With GGA-PBEsol, we obtain for Ge_Si (next to 1 C) in Si7C (P-43m) (1 in 28) an electronic density of states near the Fermi level (within about 0.4 eV) of 0.102 states/eV per atom.

Calculations on GaAl5P6 (Pmm2) with RPBE yield an E_form of -0.59 eV/atom.